Simulation summary

interstitial H near the interface of amorphous La2O3 on amorphous SiO2, 4.0 Å into the amorphous La2O3 from interface 1, bonded to 1 O at charge +2, bonded to 2 La at charge -1 / DFT-HSE06 (remark: one site in one model; a metastable level; the glass itself may hold the carrier; the H stays a proton, with its electrons on the stack's own atoms; a charge may be bound only by the small cell; this method missed its lab check) / vertical charge transition level above the VBM of amorphous La2O3 (charge 0 → +1): 2.97 eV / energy gained by relaxing the defect in charge state +1 from the geometry of charge state 0: 1.15 eV / configuration-coordinate difference ΔQ between the +1 and 0 charge states: 5.1 amu^½ Å